DFT results

Task: estimate the DFT (PBE) result for monoclinic Mg3HgS2Se2 (Cm, no. 8) (remark: doubtful).
Answer: hole eff. mass (directional harmonic avg.) 0.762 m_0

Q: What does r2SCAN+D3(BJ) give for hexagonal PBr3 (P63, no. 173) (under biaxial strain of +1% in the (0001) plane)?
A: The atomic volume is 33.6 Å³ per atom.